## bare WC(0001), ending in W, reaction Ru(EtCp)2 → C14H17Ru* + H* (by C-H scission; Ru(EtCp)2 = bis(ethylcyclopentadienyl)ruthenium) at a full inhibitor layer of aniline (bound by aniline → C6H6N* + ½ H2; 3.4 per nm²), 0.88 nm² cell, gas at 10 Pa
transition-state theory on rev-vdW-DF2//r2SCAN+rVV10 results
remark: not checked against measurements; an unconfirmed saddle; assumes that the H is carried off; crowded by its periodic images; other bonds change too; with estimated vibrations
lg(r_net / s⁻¹) per site, competing pathways excluded, T = 150 °C: -6.5
lg(r_net / s⁻¹) per site, competing pathways excluded, T = 250 °C: -5.5
lg(r_net / s⁻¹) per site, competing pathways excluded, T = 350 °C: -4.7